Computed values

HSE run on Zr2Ni2AlSb in I-42d finished: volume = 18 Å³/atom
HSE12 run on NbRhCu4 in F-43m, at 3 GPa finished: volume = 13 Å³/atom